We ran r²SCAN on ScTi2Nb5S12 in P321 and found that its volume is 18.4 Å³/atom.
When Zr₂AgSi in P1̄, no. 2 is calculated with a learned potential, on a structure that the potential relaxed and DFT didn't, the volume by a learned potential, on a structure that it relaxed and DFT didn't is 18.65 Å³ per atom, the formation energy by a learned potential, on a structure that it relaxed and DFT didn't is -0.554 eV per atom and the energy above rivals by a learned potential, on a structure that it relaxed and DFT didn't is 52 meV per atom.
We ran r²SCAN on VCrAl in I4mm, no. 107 and found that its shear modulus is 103 GPa and its Young's modulus is 241 GPa.
We ran r²SCAN on V2AuGe in P4/mmm and found that its density is 10.16 g/cm³, its energy above competing phases is 150 meV/atom, its cohesive energy is 4.34 eV/atom and its states at Fermi level is 0.46 per eV per atom.
We ran PBEsol+DMFT at 600 K with a fixed double counting on Nb2Fe3Ru in P63/mmc (double counting: fixed, bands: pbesol, kelvin: 600) and found that its magnetic ions' share of the states at the poorer edge of the gap by DMFT, taken as 0 if there is no gap or a wide band sets it is 0.00 %.
We ran r²SCAN on MgB₁₂H₉ in C2/m, no. 12 and found that its calculated band gap is 4.56 eV.
We ran r²SCAN with spin-orbit coupling in second variation on La₂MnN₂ in I4/mmm, no. 139 and found that its orbital moment of the most magnetic atom in r2SCAN is -0.001 μB.
When SbSe₂ in P3̄m1, no. 164 (without spin polarization) is calculated with r²SCAN+rVV10, the formation energy is -0.18 eV/atom.
We ran r²SCAN on Ba₂CuInS₄ in Pna2₁, no. 33 and found that its calculated least direct gap is 1.74 eV.
We ran r²SCAN+rVV10 on CoRu₂S₆ in Pca2₁, no. 29 and found that its density is 5.76 g/cm³, its energy above competing phases is 5 meV/atom, its cohesive energy is 4.75 eV/atom and its states at Fermi level is 0.12 per eV per atom.
When Cu₃Sb₂ in P3, no. 143 is calculated with r²SCAN+rVV10, the calculated band gap is 0.00 eV.
We ran r²SCAN on FeNb₅O₁₄ in C2/m, no. 12 and found that its bulk modulus is 168 GPa.